| Formula | Space group | Case | Method | Remark | Result |
|---|---|---|---|---|---|
| AgCrTe₂(10-10) surface | R-3m, rhombohedral | film thickness 4.5 Å | WC | - | electronic density of states near the Fermi level (within about 0.2 eV) 0.429 states/eV per atom; spin polarization P close to the Fermi level 70.64 %; maximum atom-resolved spin moment 4.240 Bohr magnetons |
| CuTeSe(0 0 1) surface | P2₁3, cubic | film thickness 9.4 Å | DFT-r2SCAN | - | electronic density of states near the Fermi level (within about 0.2 eV) 0.682 states/eV per atom |
| LaPd₂Sn₂(0 1 0) surface | C2/m, monoclinic | film thickness 10.2 Å | DFT-HSE06 | - | electronic density of states near the Fermi level (within about 0.2 eV) 0.432 states/eV per atom |
| RuCo₂Al | - | (110) film, approximately 8 Å thick, with Pt on the outermost Al sites | DFT-PBEsol | - | electronic density of states near the Fermi level (within about 0.2 eV) 1.210 states/eV per atom; spin polarization P close to the Fermi level -26.82 %; maximum atom-resolved spin moment 1.566 Bohr magnetons |
| Hf₄InC₂Sb(11-20) surface | P-6m2, hexagonal | film thickness 6.7 Å | r2SCAN+SOC | - | electronic density of states near the Fermi level (within about 0.2 eV) 0.504 states/eV per atom |
| CaY₄Rh₅(1 1 0) surface | P4/mmm, tetragonal | film thickness 4.8 Å | DFT-r2SCAN | - | electronic density of states near the Fermi level (within about 0.2 eV) 0.526 states/eV per atom |
| Ca2Mg3Ag | P63/mmc | (10-10) surface, 5.3 Å film | DFT-r2SCAN | doubtful | electronic density of states near the Fermi level (within about 0.2 eV) 0.642 states/eV per atom |
| Zr₂NiGe₂(0 1 0) surface | C2/m, monoclinic | film thickness 7.9 Å | DFT-HSE06 | - | electronic density of states near the Fermi level (within about 0.2 eV) 0.530 states/eV per atom |
| Hf₂ZrNbN₄(1 0 0) surface | I-4m2, tetragonal | film thickness 11.2 Å | r2SCAN+SOC | - | electronic density of states near the Fermi level (within about 0.2 eV) 0.342 states/eV per atom |
| NbW2Mo4 | I4mm | - | HISS | - | electronic density of states near the Fermi level (within about 0.2 eV) 0.262 states/eV per atom |
| MnFeNi₂ | R3m, rhombohedral | - | DFT-PBEsol | doubtful | electronic density of states near the Fermi level (within about 0.2 eV) 1.354 states/eV per atom; mean Fermi speed 2.649 10⁵ m/s; spin polarization P close to the Fermi level -4.00 %; G_VRH 121.4 GPa; VRH Young's modulus 305.4 GPa; C11 417.1 GPa |
| SrPdP | P63/mmc | - | DFT-HSE06 | - | electronic density of states near the Fermi level (within about 0.2 eV) 0.262 states/eV per atom |
| V2Ru3Ge2 | R3m | (11-20) surface, 4.1 Å film | DFT-HSE06 | - | electronic density of states near the Fermi level (within about 0.2 eV) 0.247 states/eV per atom |
| EuIn₄ | - | (110) film, approximately 9 Å thick, with Mg on the outermost In sites | r2SCAN+SOC | doubtful | electronic density of states near the Fermi level (within about 0.2 eV) 0.621 states/eV per atom |
| ordered Sc₂AgIn₀.₅Al₀.₅(10-10) surface | R-3m, rhombohedral | film thickness 4.2 Å | r2SCAN+D3(BJ)-ATM | - | electronic density of states near the Fermi level (within about 0.2 eV) 1.155 states/eV per atom |
| Pd₇ZnSb₂As₂(0 0 1) surface | I4/mmm, tetragonal | film thickness 14.9 Å | DFT-HSE06 | doubtful | electronic density of states near the Fermi level (within about 0.2 eV) 0.377 states/eV per atom |
| MnCu3Al4 | P4/mmm | - | DFT (LDA) | doubtful: the run may have ended in a false, metastable or unconverged electronic or spin state | electronic density of states near the Fermi level (within about 0.2 eV) 0.774 states/eV per atom; maximum atom-resolved spin moment 0.000 Bohr magnetons |
| VCo₂NiSi₅(11-20) surface | P3m1, trigonal | film thickness 5.6 Å | vdW-DF-C09 | doubtful: the cells may differ in a second way, such as a distortion that only some of them made, so their differences needn't come from the stated change | electronic density of states near the Fermi level (within about 0.2 eV) 0.665 states/eV per atom |
| Y3Au2Ge4 | C2/m | (010) surface, 8.7 Å film | DFT (LDA) | - | electronic density of states near the Fermi level (within about 0.2 eV) 0.403 states/eV per atom |
| Co₄Ni₅(1 0 0) surface | I4/mmm, tetragonal | film thickness 3.7 Å | r2SCAN+rVV10 | - | electronic density of states near the Fermi level (within about 0.2 eV) 1.138 states/eV per atom; spin polarization P close to the Fermi level -73.73 %; maximum atom-resolved spin moment 2.136 Bohr magnetons |
| Sc5Fe | C2/m | (100) surface, 20.4 Å film | DFT-HSE06 | - | electronic density of states near the Fermi level (within about 0.2 eV) 0.716 states/eV per atom |
| LaNiGa3 | I-4m2 | - | TM | - | electronic density of states near the Fermi level (within about 0.2 eV) 0.510 states/eV per atom |
| ScHf2Si2 | P4/mbm | (100) surface, 3.5 Å film | r2SCAN+SOC | - | electronic density of states near the Fermi level (within about 0.2 eV) 1.214 states/eV per atom |
| Nb2CrRu | P4/mmm | (110) surface, 4.4 Å film | mBEEF | - | electronic density of states near the Fermi level (within about 0.2 eV) 0.982 states/eV per atom; spin polarization P close to the Fermi level -29.71 %; maximum atom-resolved spin moment 2.631 Bohr magnetons |
| Au₃Ag₈(1 0 0) surface | C2/m, monoclinic | film thickness 8.7 Å | AM05 | doubtful | electronic density of states near the Fermi level (within about 0.2 eV) 0.269 states/eV per atom |
| Ni₂AgIn₂(11-20) surface | P3m1, trigonal | film thickness 8.6 Å | DFT (LDA) | doubtful | electronic density of states near the Fermi level (within about 0.2 eV) 0.642 states/eV per atom |
| Ti₅Ru₄Cu(1 0 1) surface | P4/m, tetragonal | film thickness 11.1 Å | HISS | - | electronic density of states near the Fermi level (within about 0.2 eV) 0.455 states/eV per atom |
| Hf₂InN(11-20) surface | R3m, rhombohedral | film thickness 9.6 Å | r2SCAN+SOC | - | electronic density of states near the Fermi level (within about 0.2 eV) 0.477 states/eV per atom |
| Sr₂PdAg(0 1 0) surface | P2₁/m, monoclinic | film thickness 9.2 Å | DFT-PBEsol | - | electronic density of states near the Fermi level (within about 0.2 eV) 0.595 states/eV per atom |
| Ti₂Co₂NiSi₄(11-20) surface | P-3m1, trigonal | film thickness 3.8 Å | DFT-HSE06 | - | electronic density of states near the Fermi level (within about 0.2 eV) 0.377 states/eV per atom |
| V₁₁Ir(0 0 1) surface | Immm, orthorhombic | film thickness 18.7 Å | DFT-PBEsol | - | electronic density of states near the Fermi level (within about 0.2 eV) 1.192 states/eV per atom |
| RhSb | - | (001) film, thickness ≈ 10 Å | DFT-PBEsol | doubtful | electronic density of states near the Fermi level (within about 0.2 eV) 0.429 states/eV per atom |